| crystal | method | remark | result |
|---|---|---|---|
| amorphous Hf60Al16Zr16Si8 oxide | r²SCAN+rVV10 | a learned potential made the glass; this method failed its lab check; its conductivities tend to be low | κAF at 600 K 1.01 W m⁻¹ K⁻¹ |
| Hf0.63Ti0.19Al0.18O1.91 glass | r²SCAN+rVV10 | a learned potential made the glass; this method failed its lab check; its conductivities tend to be low | κAF at 100 K 0.390 W m⁻¹ K⁻¹; κAF at 150 K 0.562 W m⁻¹ K⁻¹; κAF at 200 K 0.698 W m⁻¹ K⁻¹; κAF at 250 K 0.801 W m⁻¹ K⁻¹; κAF at 400 K 0.972 W m⁻¹ K⁻¹; κAF at 500 K 1.03 W m⁻¹ K⁻¹ |
| Ta0.51Al0.26Ge0.23O2.125 glass | r²SCAN+rVV10 | a learned potential made the glass; this method failed its lab check; its conductivities tend to be low | κAF at 600 K 0.797 W m⁻¹ K⁻¹ |
| In0.14Ge0.11Te0.75 glass | r²SCAN+rVV10 | a learned potential made the glass; this method failed its lab check; its conductivities tend to be low | κAF at 600 K 0.129 W m⁻¹ K⁻¹ |
| silicon aluminum oxynitride glass (Al/(Si+Al) = 0.15, N/(N+O) = 0.5) | r²SCAN+rVV10 | a learned potential made the glass; this method failed its lab check; its conductivities tend to be low | κAF at 100 K 0.464 W m⁻¹ K⁻¹; κAF at 150 K 0.727 W m⁻¹ K⁻¹; κAF at 200 K 0.926 W m⁻¹ K⁻¹; κAF at 250 K 1.08 W m⁻¹ K⁻¹; κAF at 400 K 1.34 W m⁻¹ K⁻¹; κAF at 500 K 1.44 W m⁻¹ K⁻¹ |
| Sn0.38In0.35Si0.27O1.825 glass | r²SCAN+rVV10 | a learned potential made the glass; this method failed its lab check; its conductivities tend to be low | κAF at 100 K 0.383 W m⁻¹ K⁻¹; κAF at 150 K 0.500 W m⁻¹ K⁻¹; κAF at 200 K 0.578 W m⁻¹ K⁻¹; κAF at 250 K 0.631 W m⁻¹ K⁻¹; κAF at 400 K 0.717 W m⁻¹ K⁻¹; κAF at 500 K 0.744 W m⁻¹ K⁻¹ |
| amorphous Si58Al33Sr9 oxynitride with 27% N | r²SCAN+rVV10 | a learned potential made the glass; this method failed its lab check; its conductivities tend to be low | κAF at 100 K 0.445 W m⁻¹ K⁻¹; κAF at 150 K 0.666 W m⁻¹ K⁻¹; κAF at 200 K 0.827 W m⁻¹ K⁻¹; κAF at 250 K 0.945 W m⁻¹ K⁻¹; κAF at 400 K 1.15 W m⁻¹ K⁻¹; κAF at 500 K 1.22 W m⁻¹ K⁻¹ |
| Zn0.42Ge0.25In0.17Al0.16O1.415 glass | r²SCAN+rVV10 | a learned potential made the glass; this method failed its lab check; its conductivities tend to be low | κAF at 600 K 0.821 W m⁻¹ K⁻¹ |